DFT results

Compound & Symmetry & Functional & Result \\
\hline
Ac2Mn2As2O3 & I4/mmm, tetragonal & DFT-r2SCAN & net magnetic moment μ 0.9 Bohr magnetons per atom \\
KNiFe2Br8 & P1, triclinic & r2SCAN+U+rVV10 & hull distance 85 meV/atom; density ρ 3.95 g/cm³ \\